First-principles data

monoclinic Sr$_{2}$ZnCdO$_{2}$Se$_{2}$ (Cm) was studied in r2SCAN+D3(BJ), where its calculated bandgap equals 2.20 eV.
S1 Se1 Te2 Zr2 (R3m) was studied in HSE06, where its calculated bandgap equals 0.85 eV.
orthorhombic B$_{3}$NP$_{2}$ (Imm2) (+3% [010] uniaxial strain) was studied in HSE06, where its calculated bandgap equals 1.43 eV.
tetragonal CuZn$_{2}$AlS$_{4}$ (I$\bar{4}$) was studied in HSE06, where its calculated bandgap equals 2.98 eV.
Within DD-PBE0, InGa2P3 (P3m1) (+0.8% biaxial strain in the (0001) plane) is found to have a calculated bandgap of 1.44 eV.
tetragonal LaCa$_{4}$Mg (P4/mmm) was studied in LDA, where its calculated bandgap equals 0.00 eV.
Within evGW0@r2SCAN, trigonal Ba$_{3}$SrNb$_{2}$O$_{9}$ (P$\bar{3}$m1) (+3% [11$\bar{2}$0] uniaxial strain, lateral dimensions fixed) is found to have a calculated bandgap of 4.78 eV.
ZrWGe (P-62m) (on the lattice of TiWGe) was studied in rev-vdW-DF2, where its calculated bandgap equals 0.00 eV.
tetragonal CaTaIr$_{2}$Al (I$\bar{4}$m2) was studied in HSE12s, where its calculated bandgap equals 0.00 eV.
trigonal ReFePt (P3m1) was studied in HSE06 (remark: not the ground state), where its calculated bandgap equals 0.00 eV.
ZrTi3Te8 (R-3m) was studied in rVV10, where its calculated bandgap equals 0.00 eV.
Within PBEsol, monoclinic Ba$_{2}$Sc$_{2}$O$_{5}$ (C2/m) is found to have a calculated bandgap of 3.64 eV.